formula  case  method  ⟨dNN⟩ [Å]  height difference Δz between the highest and lowest atoms [Å]  substituent–host nearest-neighbor distance in the film [Å]
Mo3BaTe3  (0001)-oriented slab, roughly 11 Å in thickness, outermost Ba sites occupied by Ca  DFT-PBEsol  2.777  9.329  3.240